FeMnCo2Ni8 (space group P-31m) was studied in MEAM (force field), where its isotropic shear modulus μ (Hill approximation) equals 83.86 GPa, its Young's modulus E in the Hill approximation equals 219.2 GPa, its stiffness matrix element C11 equals 307.6 GPa, its stiffness matrix element C12 equals 140.6 GPa, its stiffness matrix element C13 equals 115.9 GPa and its stiffness matrix element C33 equals 339.7 GPa.
A (100)-cut slab of CuAgW (roughly 11 Å in thickness, outermost Ag sites occupied by Au) was studied in HSE, where its work function equals 4.56 eV.